Simulation summary

Formula; Symmetry; Method; Result
filled skutterudite BaFe4Sb12; -; HSE06; "near-Fermi-level density of states (DOS, window half-width ≈ 0.4 eV) 0.287 states/eV per atom; spin polarization near the Fermi level 33.86 %; largest atomic spin magnetic moment 2.184 Bohr magnetons"
Al4B3As7; Imm2; HSE06; "calculated largest eigenvalue gap in the neighborhood of the Fermi level 1.414 eV; calculated HOMO-LUMO energy gap ΔEHL 1.414 eV"